First-principles data

With PW6B95-D3(BJ)//ωB97X-D3(BJ), we obtain for the protolytic elimination of HBr from Ta(OH)2Br3 + H2O to form Ta(OH)3Br2 in the gas phase (remark: the same calculation in ωB97M-V missed its lab check on activation energies; a lower saddle may exist) a ΔHTS (298 K, singlet, step 1 of 2, vs. separated reactants) of -1.6 kJ/mol.
With ωB97M-V//ωB97X-D3(BJ), we obtain for the gas-phase ligand exchange Rh(Me-amd)(CO)2 + AlCl3 → RhCl(CO)2 + Al(Me-amd)Cl2 (Me-amd: N,N'-dimethylacetamidinate) (remark: not checked against measurements) a ΔHTS (298 K, singlet, step 2 of 2, vs. separated reactants) of -120.1 kJ/mol.